Computed values

Q: What does DFT (PBEsol) give for the (100) surface of WOS (space group Cmmm) (t_film = 10.4 Å)?
A: The average nearest-neighbor distance is 2.076 Å, the extent of the slab's atomic coordinates along the surface normal is 9.550 Å and the minimum interatomic distance is 1.857 Å.

Task: estimate the DFT (PBEsol) result for the (110) surface of TaOs2Al (space group Fm-3m) (t_film = 4.4 Å).
Answer: average nearest-neighbor distance 2.544 Å, extent of the slab's atomic coordinates along the surface normal 2.352 Å and minimum interatomic distance 2.519 Å

Task: estimate the DFT-LDA result for the (010) surface of Nb2S5 (space group Pmmn) (t_film = 22.6 Å).
Answer: average nearest-neighbor distance 2.249 Å, extent of the slab's atomic coordinates along the surface normal 20.47 Å and minimum interatomic distance 2.143 Å

Task: estimate the DFT (r2SCAN) result for the (100) surface of Sc2In2AlN5 (space group C2/m) (t_film = 9.1 Å).
Answer: average nearest-neighbor distance 2.116 Å, extent of the slab's atomic coordinates along the surface normal 8.182 Å and minimum interatomic distance 1.875 Å

Q: What does DFT (PBE) give for the (001) surface of Ta2TiC3 (space group Immm) (9.4 Å film)?
A: The average nearest-neighbor distance is 2.164 Å, the extent of the slab's atomic coordinates along the surface normal is 7.853 Å and the minimum interatomic distance is 2.102 Å.

Q: What does DFT (PBEsol) give for the (010) surface of ordered Ta0.5Nb0.5Sb (space group Imm2) (t_film = 3.7 Å)?
A: The average nearest-neighbor distance is 2.721 Å, the extent of the slab's atomic coordinates along the surface normal is 5.351 Å and the minimum interatomic distance is 2.652 Å.

Task: estimate the DFT (PBEsol) result for the (010) surface of Rb4PdPtC4 (space group C2/m) (5.3 Å film).
Answer: average nearest-neighbor distance 2.059 Å, extent of the slab's atomic coordinates along the surface normal 3.404 Å and minimum interatomic distance 1.271 Å

Task: estimate the DFT (r2SCAN) result for the (11-20) surface of ordered Cd0.5Zn0.5S (space group R3m) (t_film = 9.9 Å).
Answer: average nearest-neighbor distance 2.351 Å, extent of the slab's atomic coordinates along the surface normal 8.548 Å and minimum interatomic distance 2.257 Å

Task: estimate the DFT (PBE) result for the (10-10) surface of PtFe (space group R-3m) (t_film = 4.7 Å).
Answer: average nearest-neighbor distance 2.519 Å, extent of the slab's atomic coordinates along the surface normal 3.571 Å and minimum interatomic distance 2.433 Å

Q: What does DFT (r2SCAN) give for the (100) surface of IrCoGeSi (space group P2_1) (t_film = 9.2 Å)?
A: The average nearest-neighbor distance is 2.306 Å, the extent of the slab's atomic coordinates along the surface normal is 8.382 Å and the minimum interatomic distance is 2.233 Å.

Task: estimate the DFT (PBEsol) result for the (010) surface of ordered In0.5Al0.5P (space group Cm) (t_film = 6.0 Å).
Answer: average nearest-neighbor distance 2.393 Å, extent of the slab's atomic coordinates along the surface normal 4.562 Å and minimum interatomic distance 2.317 Å

Q: What does DFT (PBEsol) give for the (110) surface of face-centered cubic Ti (t_film = 8.6 Å)?
A: The average nearest-neighbor distance is 2.750 Å, the extent of the slab's atomic coordinates along the surface normal is 6.905 Å and the minimum interatomic distance is 2.721 Å.

Q: What does DFT (PBE) give for the (100) surface of W2Mo (space group Cmmm) (t_film = 9.0 Å)?
A: The average nearest-neighbor distance is 2.687 Å, the extent of the slab's atomic coordinates along the surface normal is 6.623 Å and the minimum interatomic distance is 2.675 Å.

Task: estimate the DFT (PBEsol) result for the (11-20) surface of ordered Zn0.5Cd0.5Se (space group R3m) (t_film = 8.3 Å).
Answer: average nearest-neighbor distance 2.454 Å, extent of the slab's atomic coordinates along the surface normal 6.943 Å and minimum interatomic distance 2.386 Å

Task: estimate the DFT (PBE) result for the (11-20) surface of Be (space group P6_3/mmc) (t_film = 6.8 Å).
Answer: average nearest-neighbor distance 2.155 Å, extent of the slab's atomic coordinates along the surface normal 5.476 Å and minimum interatomic distance 2.150 Å

Task: estimate the r2SCAN+rVV10 result for a two-dimensional crystal of Ge2Sb4Se3Te5 (space group Cm) (1L).
Answer: average nearest-neighbor distance 2.884 Å, vertical height h between the lowest and highest atoms 11.00 Å, a-axis lattice constant 4.128 Å and b-axis length 7.136 Å

Q: What does DFT (PBEsol) give for the (001) surface of W2MoSi6 (space group C222) (t_film = 19.8 Å)?
A: The average nearest-neighbor distance is 2.514 Å, the extent of the slab's atomic coordinates along the surface normal is 17.68 Å and the minimum interatomic distance is 2.427 Å.

Q: What does PBE+D3(BJ) give for a two-dimensional crystal of Bi2Te3 (space group R-3m) (1L)?
A: The average nearest-neighbor distance is 3.095 Å, the vertical height h between the lowest and highest atoms is 7.584 Å and the a-axis lattice constant is 4.350 Å.

Q: What does DFT (PBE) give for the (010) surface of orthorhombic PtSi (space group Pnma) (7.3 Å film)?
A: The average nearest-neighbor distance is 2.389 Å, the extent of the slab's atomic coordinates along the surface normal is 5.404 Å and the minimum interatomic distance is 2.361 Å.

Task: estimate the DFT (r2SCAN) result for the (110) surface of cubic SbNa3 (space group Fm-3m) (t_film = 10.7 Å).
Answer: average nearest-neighbor distance 3.097 Å, extent of the slab's atomic coordinates along the surface normal 8.594 Å and minimum interatomic distance 3.048 Å

Q: What does DFT (PBE) give for the (001) surface of AuGa (space group Pnma) (9.7 Å film)?
A: The average nearest-neighbor distance is 2.663 Å, the extent of the slab's atomic coordinates along the surface normal is 8.702 Å and the minimum interatomic distance is 2.634 Å.

Task: estimate the DFT (PBEsol) result for the (110) surface of chalcopyrite CuGaSe2 (space group I-42d) (7.9 Å film).
Answer: average nearest-neighbor distance 2.362 Å, extent of the slab's atomic coordinates along the surface normal 6.671 Å and minimum interatomic distance 2.309 Å

Task: estimate the DFT (PBEsol) result for the (100) surface of BaCaZr2O6 (space group Imm2) (5.8 Å film).
Answer: average nearest-neighbor distance 2.066 Å, extent of the slab's atomic coordinates along the surface normal 4.640 Å and minimum interatomic distance 1.927 Å

Q: What does DFT (PBEsol) give for the (101) surface of KAlTe2 (space group I4/mcm) (5.3 Å film)?
A: The average nearest-neighbor distance is 2.867 Å, the extent of the slab's atomic coordinates along the surface normal is 3.575 Å and the minimum interatomic distance is 2.626 Å.